Simulation summary

[r2SCAN meta-GGA] (201) In₂S₃ surface (Cc, no. 9): surface energy = 0.40 J/m²
[r2SCAN meta-GGA] (001) V₆Mo₅Al surface (Immm, no. 71): surface energy = 2.65 J/m²
[r2SCAN meta-GGA] (10-1) KSbB₂O₆ surface (Cc, no. 9): surface energy = 0.80 J/m²
[r2SCAN meta-GGA] (11-23) CrN₂ surface (P6₃/mmc, no. 194), treated as non-magnetic: surface energy = 2.92 J/m²
[r2SCAN meta-GGA] (131) Zr₂TaC₂ surface (C2/c, no. 15): surface energy = 2.03 J/m²
[r2SCAN meta-GGA] (0001) Ba₃Bi₂TeO₉ surface (P-3c1, no. 165): surface energy = 0.64 J/m²
[r2SCAN+rVV10] (001) SrY₂Te₄ surface (P2/m, no. 10): surface energy = 0.53 J/m²
[r2SCAN+rVV10] (111) Pb₄Se₃S surface (P4/mmm, no. 123): surface energy = 0.39 J/m²
[r2SCAN meta-GGA] (10-2) MnVTe₃ surface (P2₁/m, no. 11): surface energy = 0.31 J/m²
[r2SCAN meta-GGA] (112) Zr₃TiO₈ surface (I-42m, no. 121): surface energy = 1.34 J/m²
[r2SCAN meta-GGA] (001) FeUO₄ surface (Pbcn, no. 60): surface energy = 1.07 J/m²
[DFT (PBEsol)] (10-12) Zr₂PbC MAX phase surface: surface energy = 1.81 J/m²
[r2SCAN+rVV10] (10-11) ErPbH surface (P-6m2, no. 187): surface energy = 1.17 J/m²
[r2SCAN meta-GGA] (0001) NdCo₁₂B₆ surface (R-3m, no. 166): surface energy = 2.70 J/m²
[r2SCAN meta-GGA] (111) HfCuSiAs surface (P4/nmm, no. 129): surface energy = 1.52 J/m²
[r2SCAN meta-GGA] (01-12) MgCdTi₂O₆ surface (R3, no. 146): surface energy = 1.19 J/m²
[r2SCAN meta-GGA] (102) Zn₄TeSe₃ surface (I-42m, no. 121): surface energy = 0.38 J/m²
[r2SCAN meta-GGA] Bi3Ir3O11 (Pn-3), (100) surface: surface energy = 1.07 J/m²
[r2SCAN meta-GGA] (001) Cu₂BeSnS₄ surface (I-42m, no. 121): surface energy = 0.52 J/m²
[r2SCAN meta-GGA] BaNi2Zn9 (I41/amd), (100) surface, no spin: surface energy = 1.11 J/m²
[r2SCAN meta-GGA] (112) Ag₆Ga₅ surface (Cm, no. 8): surface energy = 0.61 J/m²
[r2SCAN meta-GGA] (131) α-K₂AgF₄ surface: surface energy = 0.29 J/m²
[r2SCAN meta-GGA] (331) full-Heusler Co₂FeSi surface: surface energy = 2.60 J/m²
[r2SCAN meta-GGA] (10-11) CaPt₂Si surface (P6₂22, no. 180): surface energy = 1.30 J/m²